Crystal; Space group; System; Theory; Electron affinity [eV]
(110) SnGe2Se2Te surface; Cmc21, #36; 11.4 Å thin film; vdW-DF2; 3.94